{"formula": "α-PbO2-type GeO2", "sg": "#60", "case": "copper-for-germanium substitution (CuGe), sublattice concentration 1/8", "xc": "r2SCAN+D3(BJ)-ATM", "substitution energy [eV]": 5.52}
{"formula": "In2SrP2", "sg": "#166", "case": "zinc-for-indium substitution (ZnIn), sublattice concentration 1/14", "xc": "PET-MAD-S 1.6+D3(BJ) (machine-learned potential)", "substitution energy [eV]": 0.27}
{"formula": "TaTe4", "sg": "#15", "case": "gallium-for-tantalum substitution (GaTa), sublattice concentration 1/6", "xc": "MS0", "remark": "doubtful: the cell isn't fully relaxed", "substitution energy [eV]": 1.85}
{"formula": "Sr3Cu4As4", "sg": "P-3m1", "case": "La substituting for Sr (site 2 of 2), 1 in 9", "xc": "PET-OMat-S (machine-learned potential)", "substitution energy [eV]": -0.84}
{"formula": "CdAg2Ca5", "sg": "#69", "case": "mercury-for-silver substitution (HgAg), sublattice concentration 1/8", "xc": "hybrid DFT (HSE06)", "substitution energy [eV]": -0.56}
{"formula": "rhombohedral BiBaO3", "case": "copper-for-bismuth substitution (CuBi) (site 2 of 2), sublattice concentration 1/6", "xc": "DFT (PBEsol)", "substitution energy [eV]": 2.20}
{"formula": "B2 InRh", "case": "ruthenium-for-indium substitution (RuIn), sublattice concentration 1/16", "xc": "PET-OMat-S (machine-learned potential)", "substitution energy [eV]": 2.25}
{"formula": "Pb5Mg3S7Se", "sg": "#8", "case": "chlorine-for-sulfur substitution (ClS) (site 7 of 7), sublattice concentration 1/21", "xc": "optPBE-vdW", "remark": "doubtful: it includes the strain energy of another functional's geometry", "substitution energy [eV]": -0.35}
{"formula": "ZnBa2NAs", "sg": "#11", "case": "aluminum-for-zinc substitution (AlZn), sublattice concentration 1/8", "xc": "SevenNet-0 (machine-learned potential)", "substitution energy [eV]": -0.80}
{"formula": "NiAs-type ScTe", "sg": "P63/mmc", "case": "Pb substituting for Sc, 1 in 24", "xc": "r2SCAN+rVV10", "substitution energy [eV]": 2.88}
{"formula": "SnCaN2", "sg": "#122", "case": "oxygen-for-nitrogen substitution (ON), sublattice concentration 1/16", "xc": "SCAN+rVV10", "remark": "doubtful: it includes the strain energy of another functional's geometry", "substitution energy [eV]": -2.04}
{"formula": "Mg5ZnN4", "sg": "Pmmn", "case": "Si substituting for N (6-fold site), 1 in 16", "xc": "PET-OMat-S (machine-learned potential)", "substitution energy [eV]": 3.81}
{"formula": "LaMg4Ba3", "sg": "#123", "case": "calcium-for-lanthanum substitution (CaLa), sublattice concentration 1/4", "xc": "hybrid DFT (HSE06)", "substitution energy [eV]": 0.22}
{"formula": "GaAgSe2", "sg": "#115", "case": "aluminum-for-gallium substitution (AlGa), sublattice concentration 1/8", "xc": "DFT (r2SCAN)", "substitution energy [eV]": -0.79}
{"formula": "NiCo3Ti2", "sg": "#166", "case": "molybdenum-for-titanium substitution (MoTi), sublattice concentration 1/8", "xc": "SevenNet-l3i5 (machine-learned potential)", "substitution energy [eV]": 0.78}
{"formula": "Ca5Ba4", "sg": "#139", "case": "lanthanum-for-barium substitution (LaBa), sublattice concentration 1/12", "xc": "r2SCAN+SOC", "remark": "doubtful: it includes the strain energy of another functional's geometry", "substitution energy [eV]": 0.49}
{"formula": "Sn3Sb2Se6", "sg": "#162", "case": "copper-for-tin substitution (CuSn) (site 2 of 2), sublattice concentration 1/9", "xc": "vdW-DF-cx", "remark": "doubtful: it includes the strain energy of another functional's geometry", "substitution energy [eV]": 1.42}
{"formula": "Hf3Zr9O4", "sg": "R32", "case": "P substituting for O (next to 3 Hf and 3 Zr), 1 in 8", "xc": "SevenNet-0 (machine-learned potential)", "substitution energy [eV]": 3.14}
{"formula": "Cs3PtO4", "sg": "I4/mmm", "case": "F substituting for O, 1 in 16", "xc": "SevenNet-l3i5 (machine-learned potential)", "substitution energy [eV]": -2.45}
{"formula": "marcasite-type RuN2", "case": "bismuth-for-ruthenium substitution (BiRu), sublattice concentration 1/8", "xc": "DFT (r2SCAN)", "substitution energy [eV]": 2.94}
{"formula": "orthorhombic Ba2SiO4", "case": "antimony-for-silicon substitution (SbSi), sublattice concentration 1/4", "xc": "SevenNet-0 (machine-learned potential)", "substitution energy [eV]": 6.02}
{"formula": "CuAl2-type FeGe2", "case": "antimony-for-germanium substitution (SbGe), sublattice concentration 1/16", "xc": "DFT (r2SCAN)", "substitution energy [eV]": 0.45}
{"formula": "In3Ag2Au3", "sg": "#193", "case": "cadmium-for-silver substitution (CdAg), sublattice concentration 1/8", "xc": "hybrid DFT (HSE06)", "substitution energy [eV]": -0.08}
{"formula": "AlCoMn2", "sg": "#216", "case": "gallium-for-manganese substitution (GaMn) (next to 4 Co and 4 Mn), sublattice concentration 1/16", "xc": "r2SCAN+rVV10", "substitution energy [eV]": -0.36}